| Formula | Space group | System | Theory | Unit cell dimension a [Å] | Lattice parameter b [Å] | Unit cell dimension c [Å] | Density [g/cm^3] | Nearest-neighbor distance averaged over all atoms [Å] | Minimum first-shell coordination distance d$_{min}$ of Hf [Å] |
|---|---|---|---|---|---|---|---|---|---|
| ordered Hf$_{0.5}$Zr$_{0.5}$O$_2$ | C2/m | (010)-plane biaxial strain: -1% | DFT (PBE) | 11.84 | 3.639 | 6.183 | 8.452 | 2.187 | 2.185 |